Simulation summary

Measurements on unstrained TaGe2 (C40, P6222) find a band gap of 0 eV (a metal, no gap). HSE06 gives TaGe2 (space group P6222) (+0.75% shear strain between [0001] and [1-100]) a computed band gap of 0.00 eV.
LDA (VWN) gives Bi2O2Te (bismuth oxytelluride) (space group I4/mmm, #139) ((110) biaxial strain, ε = -1.6%) a density of electronic states g(E) within roughly 0.2 eV on either side of the Fermi level of 0.060 states/eV per atom.
r²SCAN gives the Nb-Au compound NbAu4 (space group I4/m, #87) ([001] axis strained uniaxially by -0.8%) a density of electronic states g(E) within roughly 0.2 eV on either side of the Fermi level of 0.878 states/eV per atom, a strain-induced change in total energy of 0.332 meV atom⁻¹ and a uniaxial stress (tension positive) of -0.525 GPa.
WC gives the Sc-Al-Hg compound Sc2AlHg (space group Fm-3m, #225) (cell parameters taken from Sc2AlIn) a density of electronic states g(E) within roughly 0.2 eV on either side of the Fermi level of 0.872 states/eV per atom and an average Fermi velocity of 2.707 10⁵ m/s.
r2SCAN+D3(BJ) predicts that ordered Hf0.5Zr0.25Ti0.25SSe (space group P1, #1) has an atomic volume of 23.1 Å³/atom.
PBEsol predicts that aluminum selenide (Al2Se5) (space group I4/m, #87) ((001) biaxial strain, ε = +1%) has a computed band gap of 1.65 eV.
DD-PBE0 predicts that indium aluminum nitride (InAl2N3) (space group P3m1, #156) ([0001] axis strained uniaxially by +2%) has a computed band gap of 2.20 eV.
PBE0+SOC predicts that Ba3HfZrSnO9 (space group P3m1, #156) has a computed direct gap E_g,dir of 6.626 eV.
HSE06 predicts that the Rh-Ir-Al compound Rh3IrAl4 (space group P4/mmm, #123) has a density of electronic states g(E) within roughly 0.2 eV on either side of the Fermi level of 0.158 states/eV per atom.
HSE06+BSE gives NaMgBO3 (space group P-1, #2) a binding energy E_b of the lowest-energy direct exciton of 1.075 eV and an index of refraction at 589 nm (excitons included) of 1.678.
r2SCAN+D3(BJ) gives HfSSe (space group P3m1, #156) ((0001) biaxial strain, ε = -1%) (remark: without LO-TO splitting) a top zone-centre optical mode of 328 cm⁻¹.
rSCAN gives HfPdGe (space group F-43m) a wavenumber of the lowest-lying optical phonon at the Brillouin zone centre (negative if imaginary) of 170.1 cm⁻¹.
r2SCAN+rVV10 gives zirconium nickel arsenide (ZrNi2As2) (space group P-3m1, #164) a heat of formation of -0.71 eV per atom.
r²SCAN gives calcium lanthanum tantalum oxide (Ca2LaTaO6) (space group R-3, #148) ((0001) biaxial strain, ε = +0.8%) a strain-induced change in total energy of 1.751 meV atom⁻¹ and a direction-averaged in-plane stress σ_ip (positive for tension) of 2.408 GPa.
MS0 predicts that AgPN2 (space group I-42d) (at 8 GPa) has a computed direct gap E_g,dir of 3.031 eV.
r2SCAN+rVV10 gives FrCsPb2F6 (space group Fm-3m) a directional harmonic mean hole mass ⟨1/m_h*⟩⁻¹ of 0.348 m_e.